Computed values

Calculations on NbW6Al in R-3m, No. 166 with PET-OMat-S (machine-learned potential) yield an atomic volume of 16.2 Å³/atom.
With SevenNet-0 (machine-learned potential), we obtain for VZn7 in Fm-3m a B0 of 102 GPa.